hybrid DFT (HSE06) predicts that KAgHgS2 in #12 (-3% biaxial strain parallel to (010)) has a longest distance from Hg to its first shell of neighbours of 2.539 Å and a strain normal to the (010) plane of 1.501 %.

hybrid DFT (HSE06) predicts that Rb2MoOCl5 in I4mm (on the lattice of Cs2MoOCl5) has a largest spin moment on one atom of 0.898 μB.

DFT (r2SCAN) gives Mg2PbSe2Te in Cmc21 a volume of 31.6 Å³/atom.

optB88-vdW predicts that Nb2V2C3 in #12 (remark: doubtful: it includes the strain energy of another functional's geometry) has an energy of formation of -0.66 eV/atom.